Simulation summary

At the r2SCAN level, Ti2InC (R-3m) shows a mean Ti Bader volume of 10.2 Å³, a mean In Bader volume of 26.0 Å³ and a mean C Bader volume of 13.7 Å³. According to r2SCAN+rVV10, SeOF2 (Pca21) has a mean Se Bader volume of 13.2 Å³, a mean O Bader volume of 15.6 Å³ and a mean F Bader volume of 15.9 Å³. At the r2SCAN level, CoFeIr2 (No. 119) shows a mean Fe Bader volume of 9.4 Å³, a mean Co Bader volume of 10.0 Å³ and a mean Ir Bader volume of 16.1 Å³. According to r2SCAN, Ba4GeN4 (No. 2) has a mean Ba Bader volume of 26.1 Å³, a mean Ge Bader volume of 10.5 Å³ and a mean N Bader volume of 18.1 Å³. At the r2SCAN+rVV10 level, Pu2Se6TiTl3 (No. 12) shows a mean Tl Bader volume of 30.2 Å³, a mean Pu Bader volume of 21.5 Å³, a mean Ti Bader volume of 11.3 Å³ and a mean Se Bader volume of 31.4 Å³. According to r2SCAN, Mg2Pt (I4/mcm) has a mean Mg Bader volume of 7.9 Å³ and a mean Pt Bader volume of 40.3 Å³. According to r2SCAN+rVV10, Ba8S4Se3 (No. 12) has a mean Ba Bader volume of 30.8 Å³, a mean Se Bader volume of 42.2 Å³ and a mean S Bader volume of 38.3 Å³. According to r2SCAN, Ga2IrLaNi (No. 129) has a mean La Bader volume of 20.7 Å³, a mean Ni Bader volume of 17.1 Å³, a mean Ir Bader volume of 21.2 Å³ and a mean Ga Bader volume of 15.5 Å³. According to r2SCAN+rVV10, ClOPa (No. 166) has a mean Pa Bader volume of 20.3 Å³, a mean O Bader volume of 11.4 Å³ and a mean Cl Bader volume of 29.9 Å³. At the r2SCAN level, NaAgHfF6 (P-31c) shows a mean Na Bader volume of 8.2 Å³, a mean Ag Bader volume of 21.1 Å³, a mean Hf Bader volume of 9.8 Å³ and a mean F Bader volume of 16.5 Å³. According to r2SCAN+rVV10, CuSbSe3Tl (No. 11) has a mean Tl Bader volume of 29.0 Å³, a mean Cu Bader volume of 13.0 Å³, a mean Sb Bader volume of 20.4 Å³ and a mean Se Bader volume of 30.0 Å³. According to r2SCAN, La2Sn4Y3 (No. 14) has a mean La Bader volume of 26.0 Å³, a mean Y Bader volume of 18.2 Å³ and a mean Sn Bader volume of 41.2 Å³. According to r2SCAN, EuZnSn (Pnma) has a mean Eu Bader volume of 21.6 Å³, a mean Zn Bader volume of 19.9 Å³ and a mean Sn Bader volume of 32.9 Å³. According to r2SCAN, CeNi5In (P63/mmc) has a mean Ce Bader volume of 18.3 Å³, a mean Ni Bader volume of 12.9 Å³ and a mean In Bader volume of 17.3 Å³. According to r2SCAN, HfPd3Sb4Sr2 (No. 115) has a mean Sr Bader volume of 19.8 Å³, a mean Hf Bader volume of 17.8 Å³, a mean Pd Bader volume of 23.6 Å³ and a mean Sb Bader volume of 29.0 Å³. According to r2SCAN, BaGaIn2Mg (No. 119) has a mean Ba Bader volume of 29.3 Å³, a mean Mg Bader volume of 9.2 Å³, a mean In Bader volume of 36.5 Å³ and a mean Ga Bader volume of 27.5 Å³.